Simulation summary

According to optB88-vdW, GaV$_{4}$Ge (P4/mmm) has a mean density of states in a window of roughly ±0.2 eV centred on E$_{F}$ of 0.774 states/eV per atom. At the HSE03 level, ordered PbSi$_{0.5}$Ge$_{1.5}$ (P3m1) shows a calculated E$_{g}$ of 0.00 eV.